First-principles data

Ta8W intermetallic [I4/mmm, no. 139], (310) surface by DFT-PBEsol → surface formation energy 2.91 J/m^2